First-principles data

* ordered Sn₀.₅Ge₀.₅O₂ [#65], +1.2% uniaxial strain along [010]: r2SCAN volume 10.8 Å³ per atom
* Mo₄FeS₈ [#216]: PBEsol volume 17.1 Å³ per atom